Crystal & Symmetry & Theory & Remark & Result \\
\hline
cubic HgZn$_{3}$Se$_{4}$ & P$\bar{4}$3m & r2SCAN+rVV10 & - & magnetic moment 0.00 μB per atom \\
trigonal Er$_{2}$O$_{2}$Se & P$\bar{3}$m1 & r2SCAN & 4f moments left out & magnetic moment 0.00 μB per atom \\
monoclinic BaBiO$_{3}$ & C2/m & r2SCAN & - & formation energy -2.00 eV per atom \\
tetragonal Na$_{4}$TeO$_{5}$ & I4 & r2SCAN & - & density 3.94 g/cm³; cohesive energy 3.74 eV/atom \\